With RPBE//r2SCAN+rVV10, we obtain for the etch step (*Ge)3Ge(NH2) + H2O(g) → (*Ge)2Ge(NH2)(OH) + *GeH (H2O breaking the Ge-Ge back bond) on hydrogen-terminated germanium (111) with one Ge-H bond per top-layer atom (1.25 nm² cell) (remark: not checked against measurements) an adsorption energy E_ads before reaction (negative = exothermic) of -0.09 eV and an E(product) − E(separated reactants) of 1.28 eV.

Calculations on the reaction O-H* + GaCl3 → O-GaCl2* + HCl (first ligand exchange) on hydroxylated α-cristobalite SiO₂(101) (single silanols, 4.9 OH/nm²) (1.63 nm² cell) with HSE06-D3(BJ)//r2SCAN+rVV10 (remark: not checked against measurements) yield an adsorption energy E_ads of the reactant (negative = exothermic) of -1.32 eV, an energy of the separated products relative to the separated reactants of -0.53 eV, a reaction energy ΔEr before product desorption, referenced to the separated reactants of -0.91 eV and a volatile by-product desorption energy of 0.39 eV.

Calculations on the etch step (*Si)2(*SiH)Si• + COF2(g) → (*Si)2(*SiH)SiF + COF(g) (the dangling bond taking F from COF2) on Si(100)-(2×1), with one H on each dimer atom (1.18 nm² cell) with HSE06-D3(BJ)//r2SCAN+rVV10 with a CCSD(T) cluster correction (remark: not checked against measurements) yield an adsorption energy E_ads before reaction (negative = exothermic) of -0.20 eV, an energy of the separated products relative to the separated reactants of -0.59 eV, a reaction energy before product desorption (relative to isolated reactants) of -0.79 eV and a desorption energy E_des of the volatile product of 0.20 eV.

Calculations on the etch step (*N)2(*NH)SiH + H2O(g) → (*N)2SiH(OH)···*NH2 (H2O adding across the Si-N back bond (to *NH)) on β-Si₃N₄(0001) with NH₂ and NH coverages of 6.0 and 6.0 nm⁻² (1.50 nm² cell) with HSE06-D3(BJ)//r2SCAN+rVV10 (remark: not checked against measurements) yield an adsorption energy E_ads before reaction (negative = exothermic) of -0.57 eV.